Computed values

* tetragonal BaTi2Nb2O6 [P4/mmm], neutral V_{Nb} center, 33 atoms per supercell, pure elements as reference: BEEF-vdW (remark: doubtful: it includes the strain energy of another functional's geometry) defect formation energy 1.97 eV